{"compound": "Bi2SSeTe", "space_group": "No. 11", "method": "evGW0@r2SCAN", "calculated E_g^dir [eV]": 0.994}